Computed values

near-surface P diffusion into the Si-terminated NbSi2(10-12) slab, P areal density 1.0 nm⁻², initial state: most stable surface site, final state: most stable subsurface site no deeper than 2.15 Å | RPBE + harmonic transition-state theory on rescaled rev-vdW-DF2 geometries and vibrations (remark: not checked against measurements; the saddle leads to a state with a displaced host atom) | log₁₀(k/s⁻¹) at 200 °C -26.4 | log₁₀(k/s⁻¹) at 300 °C -19.6 | log₁₀(k/s⁻¹) at 400 °C -14.8
amorphous La2Si2O7, reaction Si-O + H2 → Si-H + H-O of one molecule with one Si-O bond, at one 1.64 Å bond picked for a low product, with the attacked Si bonded to 4 O, and the leaving O to 1 Si and 2 La at angles of 96° and 108° to the bond | transition-state theory on r2SCAN+rVV10 (remark: not checked against measurements; a learned potential made the glass; other bonds change too; the search is unsure in glasses with a metal; the highest of 3 saddles; includes the molecule's move from another atom, where it may react more easily; a higher saddle may lie on the way; no tunnelling or back reaction) | log₁₀ k (k in s⁻¹, from the reactant complex, 400 °C) 3.8 | log₁₀ k (k in s⁻¹, from the reactant complex, 900 °C) 7.5